Calculated properties

We ran PBEsol on the band of the bend of OH bonded to Si (mixed with the C-C stretch of CH3 bonded to C; rock of CH3 bonded to C; 2 modes per cell) at the reacting site after the step O-SiMe3* + AlMe2(OiPr) → O-AlMe(OiPr)* + SiMe4 (earlier: SiMe3(NMe2) binds at O-H and loses NMe2 as HNMe2) on α-cristobalite SiO$_{2}$(101) with a single-silanol density of 4.9 nm⁻² (1.6 nm² cell) (remark: not checked against measurements; the product may have lower forms) and found that its surface-normal component of the infrared intensity per cell is 29 km/mol.